DFT results

monoclinic Al6AsP2Sb3 (Cm) | PBEsol | mean distance from As to its 4 nearest neighbours 2.519 Å | mean distance from P to its 4 nearest neighbours 2.437 Å
orthorhombic Ga2Al2Bi3As (Fmm2) | PBEsol | mean distance from As to its 4 nearest neighbours 2.500 Å
triclinic CsZnBAsPO8 (P1) | LDA | mean distance from As to its 4 nearest neighbours 1.700 Å
triclinic Cs2Zn2B2AsP3O16 (P1) | LDA | mean distance from As to its 4 nearest neighbours 1.700 Å